SrSbO₂Cl (space group #63) by DD-r2SCANH with spin-orbit coupling -> theoretical band gap Eg 5.30 eV
Ba₃Mo₂O₉ (space group #167) by DD-r2SCANH with spin-orbit coupling -> theoretical band gap Eg 5.36 eV
Mg₂Cr₃O₈ (space group #186) by HSE06 -> theoretical band gap Eg 2.09 eV
MgBeSi₂P₄ (space group #121) by an optimally tuned hybrid -> theoretical band gap Eg 1.62 eV